Simulation summary

reaction [WO2(OH)2(H2O)2] + C2H5NO2 ⇌ [WO2(C2H4NO2)(OH)(H2O)] + 2 H2O in aqueous solution, ligand, in any protonation state: glycinate
functional: DLPNO-CCSD(T)/CBS//B3LYP-D4 plus ωB97M-V/SMD solvation with no outer waters
remark: not checked against measurements, and ωB97M-V/SMD's mean absolute error on binding constants is 8.1 log units
log10(K_eq) at T = 25 °C: 5.3

reaction [Ti(OH)4(H2O)2] + Cl⁻ + H⁺ ⇌ [TiCl(OH)3(H2O)2] + H2O in aqueous solution
functional: ωB97M-V/SMD//B3LYP-D4 with no outer waters and a literature proton hydration energy
remark: not checked against measurements, and ωB97M-V/SMD's mean absolute error on binding constants is 8.1 log units
log10(K_eq) at T = 25 °C: 8.3
standard Gibbs free energy of reaction at 25 °C: -47.4 kJ/mol

the aqueous equilibrium [NbO(OH)4(H2O)]⁻ + C6H6O2 ⇌ [NbO(C6H4O2)(OH)2(H2O)]⁻ + 2 H2O, ligand, in any protonation state: catecholate
functional: PBE0-D3(BJ)/SMD//B3LYP-D4 with no outer waters
remark: not checked against measurements, and ωB97M-V/SMD's mean absolute error on binding constants is 8.1 log units
log10(K_eq) at T = 25 °C: 10.4

aqueous equilibrium [CrO3Cl]⁻ + Cl⁻ + H⁺ ⇌ [CrO2Cl2(OH)]⁻
functional: PBE0-D3(BJ)/SMD//B3LYP-D4 with 12 explicit outer waters
remark: not checked against measurements, and ωB97M-V/SMD's mean absolute error on binding constants is 1.8 log units; a species often fell apart among outer waters
log10(K_eq) at T = 25 °C: -14.1

reaction [Zr(OH)4(H2O)2] + C2H5NO2 ⇌ [Zr(C2H4NO2)(OH)3(H2O)] + 2 H2O in aqueous solution, ligand, in any protonation state: acetohydroxamate
functional: ωB97M-V/SMD//B3LYP-D4 with 12 explicit outer waters plus a DLPNO-CCSD(T) correction found without them
remark: not checked against measurements, and ωB97M-V/SMD's mean absolute error on binding constants is 1.8 log units
log10(K_eq) at T = 25 °C: 8.5

[TiO(H2O)5]^2+ + C3H4O4 <=> [TiO(C3H4O4)(H2O)4]^2+ + H2O (aqueous), ligand, in any protonation state: malonate
functional: ωB97M-V/SMD//B3LYP-D4 with 12 explicit outer waters plus a DLPNO-CCSD(T) correction found without them
remark: not checked against measurements, and ωB97M-V/SMD's mean absolute error on binding constants is 1.8 log units
log10(K_eq) at T = 25 °C: -0.8

reaction [Sn(OH)4(H2O)2] + C6H6O2 ⇌ [Sn(C6H4O2)(OH)2(H2O)2] + 2 H2O in aqueous solution, ligand, in any protonation state: catecholate
functional: PBE0-D3(BJ)/SMD//B3LYP-D4 with no outer waters
remark: not checked against measurements, and ωB97M-V/SMD's mean absolute error on binding constants is 8.1 log units
log10(K_eq) at T = 25 °C: 5.4

the aqueous equilibrium [Ge(OH)6]²⁻ + C3H4O4 ⇌ [Ge(C3H2O4)(OH)4]²⁻ + 2 H2O, ligand, in any protonation state: malonate
functional: r2SCAN-D4/SMD//B3LYP-D4 with 12 explicit outer waters
remark: not checked against measurements, and ωB97M-V/SMD's mean absolute error on binding constants is 1.8 log units; a species often fell apart among outer waters
log10(K_eq) at T = 25 °C: 8.6